DFT results

transition-state theory on HSE06-D3(BJ)//r2SCAN+rVV10 run on α-cristobalite SiO2(101) at a hydroxyl coverage of 4.9 nm⁻² (one OH per silanol Si), reaction Si-O-H* + Ti(OMe)4 → Si-O-Ti(OMe)3* + MeOH (next cycle's ligand exchange; following O-H* + SiCl4 → O-SiCl3* + HCl and then O-SiCl3* + H2O → O-SiCl2(OH)* + HCl and then O-SiCl2(OH)* + H2O → O-SiCl(OH)2* + HCl and then O-SiCl(OH)2* + H2O → O-Si(OH)3* + HCl; the grafted Si is bonded to one O of the surface), 1.63 nm² supercell (remark: r2SCAN+rVV10 missed its lab check on barriers; the products lie above the transition state) finished: log10 of the rate constant of crossing the barrier in s⁻¹ (from the adsorbed state, 100 °C) = 8.8, log10 of the rate constant of crossing the barrier in s⁻¹ (from the adsorbed state, 200 °C) = 9.7, log10 of the rate constant of crossing the barrier in s⁻¹ (from the adsorbed state, 300 °C) = 10.3, log10 of the rate constant of crossing the barrier in s⁻¹ (from the adsorbed state, 400 °C) = 10.7
transition-state theory on HSE06-D3(BJ)//r2SCAN+rVV10 with a ωB97M-V cluster correction run on H-covered Ge(100)-(2×1) at 1 ML (one H per dimer atom), reaction Ge-H* + WF6 → Ge-F* + WHF5 (ligand's swap with surface hydrogen), 1.28 nm² surface cell (remark: not checked against measurements; a higher saddle may lie on the way; the products lie above the transition state) finished: log10 of the rate constant of crossing the barrier in s⁻¹ (from the adsorbed state, 300 °C) = 2.2, log10 of the rate constant of crossing the barrier in s⁻¹ (from the adsorbed state, 400 °C) = 3.6